First-principles data

Q: What does hybrid DFT (HSE06) give for a nearest-neighbor Hf<sub>Ga</sub>–Li<sub>Ga</sub> pair in monoclinic Ga<sub>2</sub>O<sub>3</sub> (charge +1, spin 1, on the Ga site with 4 O at a mean 1.84 Å and the Ga site with 6 O at a mean 2.00 Å, about C1 symmetry, nucleus: O with 2 Ga at 1.89 to 2.01 Å and 1 Li at 1.93 Å, 2.99 Å from the atom with the most spin)?
A: The isotropic ¹⁷O hyperfine coupling a is -29.4 MHz, the axial ¹⁷O hyperfine coupling b (A∥ = a + 2b) is -63.7 MHz, the quadrupole coupling eQVzz/h of ¹⁷O is -12.7 MHz, the field-gradient asymmetry η is 0.52, the net spin on the atom (in its Voronoi cell) is 0.838 electrons and the net s spin on the atom (in its PAW sphere) is 0.013 electrons.

Task: estimate the r²SCAN on HSE06 geometries result for Tc on Hf's site in monoclinic HfO2 (charge +1, spin 1, about C1 symmetry, nucleus: O with 1 Tc at 2.13 Å, 3 Hf at 2.19 to 2.27 Å and 2 O at 2.42 to 2.44 Å, 2.13 Å from the atom with the most spin) (remark: in a test radical the isotropic part was over 25% off the all-electron value).
Answer: isotropic ¹⁷O hyperfine coupling a 0.46 MHz and axial ¹⁷O hyperfine coupling b (A∥ = a + 2b) 3.04 MHz

Task: estimate the hybrid DFT (HSE06) result for a vanadium atom occupying an indium lattice site in bixbyite In<sub>2</sub>O<sub>3</sub> (charge +1, spin 1/2, on the In site with 6 O at a mean 2.19 Å, about C2 symmetry, nucleus: O with 1 V at 1.92 Å and 3 In at 2.26 to 2.31 Å, 1.92 Å from the atom with the most spin, mean of 2 alike).
Answer: isotropic ¹⁷O hyperfine coupling a 1.70 MHz, axial ¹⁷O hyperfine coupling b (A∥ = a + 2b) -4.29 MHz, quadrupole coupling eQVzz/h of ¹⁷O 2.43 MHz, field-gradient asymmetry η 0.19, net spin on the atom (in its Voronoi cell) 0.010 electrons and net p spin on the atom (in its PAW sphere) -0.002 electrons

Q: What does PBEsol on HSE06 geometries give for Zr on La's site next to interstitial H in hexagonal La2O3 [P-3m1] (charge +1, spin 1/2, about C1 symmetry, nucleus: O with 1 Zr at 2.17 Å and 3 La at 2.48 to 2.57 Å, 2.52 Å from the atom with the most spin) (remark: this charge is never the stable one)?
A: The isotropic ¹⁷O hyperfine coupling a is -9.17 MHz, the axial ¹⁷O hyperfine coupling b (A∥ = a + 2b) is -3.99 MHz, the quadrupole coupling eQVzz/h of ¹⁷O is -0.81 MHz and the net spin on the atom (in its Voronoi cell) is 0.033 electrons.